First-principles data

Compound, Space group, System, Theory, Remark, Electron affinity [eV]
scheelite-type CsTcO4, I41/a, "(100) surface, 9.0 Å film", AM05, -, 3.62
K4OBr2, I4/mmm, "(100) surface, 5.1 Å film", r2SCAN+D4, -, 1.07
BaCuCrTe3, P2_1/m, "(010) slab, film thickness 4.2 Å", DFT (r2SCAN), -, 4.53
YNbAsO, P4/nmm, "(100) slab, film thickness 7.9 Å", HISS, doubtful, 3.79